| Crystal | Symmetry | Case | Theory | Result |
|---|---|---|---|---|
| trigonal Mg₂Ga₂Se₂S₃ | #164 | electrons | HSE06+SOC | Seebeck coefficient at 600 K (doping 1e+18 per cm³) -394 μV/K; Seebeck coefficient at 600 K (doping 1e+19 per cm³) -209 μV/K; Seebeck coefficient at 600 K (doping 1e+20 per cm³) -107 μV/K |
| rhombohedral Zn₂Al₃CrO₈ | #166 | - | r2SCAN+U | mean phonon frequency (Zn) 200 cm-1; mean phonon frequency (Al) 425 cm-1; mean phonon frequency (Cr) 345 cm-1; mean phonon frequency (O) 518 cm-1 |